Calculated properties

Q: What does GGA-PBEsol give for Ge7 Ir3 [Im-3m]?
A: The incompressibility is 163 GPa.

Q: What does HSE give for In1 Li1 O7 P2 [P2_1]?
A: The calculated minimum direct band gap is 6.21 eV, the calculated SOC-corrected band gap is 6.18 eV, the ρ_calc is 3.48 g/cm^3 and the energy above the convex hull of competing phases is -29 meV per atom.
Experiment gives it a density of 3.58 g/cm³ (monoclinic, calculated from lattice parameters).

Task: estimate the MPB, on r2SCAN with the gap of HSE06 result for β-BiTaO4.
Answer: smallest distance between the centers of two waveguides for 633 nm light 804 nm

Q: What does r2SCANh give for Li2 Se4 Si1 Zn1 [I-4]?
A: The atomic volume is 22.6 Å^3/atom.

Q: What does HSE06, on the structure from r2SCAN give for La2Ti2O7 [Cmc21]?
A: The high-frequency dielectric constant (HSE06) is 4.73.

Task: estimate the r²SCAN result for Gd1 Sn1 Te1 [P4/nmm].
Answer: incompressibility 56 GPa

Q: What does r²SCAN give for ThNiAg [P-62m]?
A: The calculated bandgap energy is 0.00 eV.

Q: What does rev-vdW-DF2 give for Bi1 F1 S2 Sr1 [P4/nmm]?
A: The ρ_calc is 5.52 g/cm^3 and the energy above the convex hull of competing phases is 4 meV per atom.